First-principles data

crystal; symmetry; observed; functional; remark; formation energy [eV per atom]
rutile HfO2; P42/mnm; HfO2 (phase not stated): formation enthalpy = -1147.7 kJ/mol, or -3.965 eV/atom; MS2; doubtful: it includes the strain energy of another functional's geometry; -3.48